Nb$_{V}$ in VIr$_2$Co in P4/mmm (on 1 of 8 sublattice sites) was studied in AM05, where its density of states N(E) averaged over approximately E$_F$ ± 0.4 eV equals 0.731 states/eV per atom.
The (110) surface of ThTlTe2Br in P21/m (8.0 Å film) was studied in DFT-r2SCAN, where its ionization potential (IP) equals 5.8 eV.
Within DFT-r2SCAN, the (110) TiVMoCo surface in P4mm (film thickness 10.6 Å) is found to have an E$_{vac}$ − E$_F$ of 4.4 eV.
Within PET-OMat-S (machine-learned potential), PtCu$_2$Al in C2/m (remark: without LO-TO splitting) is found to have a maximum zone-center phonon frequency (no LO-TO splitting) of 316 cm⁻¹.